First-principles data

Crystal & Space group & Theory & Result \\
\hline
hexagonal close-packed Zr & - & rSCAN & density of electronic states g(E) within roughly 0.2 eV on either side of the Fermi level 0.853 states/eV per atom; Fermi-surface average of v$_{F}$ 3.784 10⁵ m/s \\
hexagonal ZrNbN$_{2}$ & P$\bar{6}$m2 & DFT (PBEsol) & density of electronic states g(E) within roughly 0.2 eV on either side of the Fermi level 0.377 states/eV per atom; Fermi-surface average of v$_{F}$ 4.322 10⁵ m/s; intraband plasma frequency ω$_{p}$ (isotropic average) 4.288 eV; unscreened plasma energy in the basal plane 3.577 eV; intraband plasma frequency ω$_{p}$ (E ∥ c) 5.439 eV; ρ$_{0λ}$ averaged over transport directions 12.82 10⁻¹⁶ Ω m² \\